Simulation summary

A neutral Ba vacancy in Ba2TiMoO6 (I4/mmm) (30-atom cell) was studied in DFT-HSE06, where its N(E) within ~0.4 eV of EF equals 0.255 states/eV per atom.